{"compound": "2H-phase WS2 (P63/mmc) with 4.17% Fe-for-W substitution (dopant concentration 7.7×10²⁰ cm⁻³)", "system": "bulk layered crystal, periodic array of neutral dopants, at the undoped r2SCAN+rVV10 lattice, lowest competing form, site symmetry m", "method": "r2SCAN+rVV10", "remark": "not checked against measurements", "energy relative to the preferred form with site symmetry -6m2 [eV]": 0.090, "average distance from Fe to its nearest neighbors [Å]": 2.373, "smallest interatomic separation between Fe and its nearest neighbors (NN) [Å]": 2.294, "maximum nearest-neighbour distance of Fe [Å]": 2.556, "off-centre displacement of iron [Å]": 0.21, "supercell magnetic moment per dopant atom [μ_B]": 2}